an isolated pair of neutral Be and Rh atoms, lowest electronic state found, classical scattering by the repulsive part of the potential, by centre-of-mass energy; scalar-relativistic LDA (remark: not checked against measurements); momentum-transfer cross section at 100 eV 2.09 Å²; momentum-transfer cross section at 300 eV 1.18 Å²; momentum-transfer cross section at 1000 eV 0.536 Å²; momentum-transfer cross section at 3000 eV 0.226 Å²
an isolated pair of neutral Y and Ru atoms, lowest electronic state found, classical scattering by the repulsive part of the potential, by centre-of-mass energy; scalar-relativistic LDA (remark: not checked against measurements); momentum-transfer cross section at 100 eV 4.37 Å²; momentum-transfer cross section at 300 eV 2.96 Å²; momentum-transfer cross section at 1000 eV 1.72 Å²; momentum-transfer cross section at 3000 eV 0.899 Å²
bromine–thallium neutral-atom pair in isolation, vs. E_cm, classical scattering on the repulsive part of V(r), lowest state found; scalar-relativistic LDA (remark: not checked against measurements); momentum-transfer cross section at 100 eV 5.16 Å²; momentum-transfer cross section at 300 eV 3.35 Å²; momentum-transfer cross section at 1000 eV 1.92 Å²; momentum-transfer cross section at 3000 eV 1.05 Å²
aluminum–barium neutral-atom pair in isolation, vs. E_cm, classical scattering on the repulsive part of V(r), lowest state found; scalar-relativistic PBE0 (remark: not checked against measurements); momentum-transfer cross section at 100 eV 4.60 Å²; momentum-transfer cross section at 300 eV 2.53 Å²; momentum-transfer cross section at 1000 eV 1.24 Å²; momentum-transfer cross section at 3000 eV 0.584 Å²
iron–tungsten neutral-atom pair in isolation, vs. E_cm, classical scattering on the repulsive part of V(r), lowest state found; scalar-relativistic ωB97M-V (remark: not checked against measurements); momentum-transfer cross section at 100 eV 3.84 Å²; momentum-transfer cross section at 300 eV 2.57 Å²; momentum-transfer cross section at 1000 eV 1.53 Å²; momentum-transfer cross section at 3000 eV 0.854 Å²
an isolated pair of neutral Cu and La atoms, lowest electronic state found, classical scattering by the repulsive part of the potential, by centre-of-mass energy; scalar-relativistic ωB97M-V (remark: not checked against measurements); momentum-transfer cross section at 100 eV 4.28 Å²; momentum-transfer cross section at 300 eV 2.76 Å²; momentum-transfer cross section at 1000 eV 1.59 Å²; momentum-transfer cross section at 3000 eV 0.845 Å²
neon–xenon neutral-atom pair in isolation, vs. E_cm, classical scattering on the repulsive part of V(r), lowest state found; scalar-relativistic Hartree-Fock (remark: the same calculation in r2SCAN missed its lab check on noble gases' repulsion below 80 eV); momentum-transfer cross section at 100 eV 3.65 Å²; momentum-transfer cross section at 300 eV 2.18 Å²; momentum-transfer cross section at 1000 eV 1.07 Å²; momentum-transfer cross section at 3000 eV 0.496 Å²
nickel–tin neutral-atom pair in isolation, vs. E_cm, classical scattering on the repulsive part of V(r), lowest state found; scalar-relativistic ωB97M-V (remark: not checked against measurements); momentum-transfer cross section at 100 eV 4.34 Å²; momentum-transfer cross section at 300 eV 2.77 Å²; momentum-transfer cross section at 1000 eV 1.49 Å²; momentum-transfer cross section at 3000 eV 0.799 Å²